DFT results

Ba3ZrSn2O9 [P-3m1] by HSE06 (remark: doubtful: it includes the strain energy of another functional's geometry) -> energy of mixing from BaSnO3 and BaZrO3 in the Pm-3m structure -17.97 meV/atom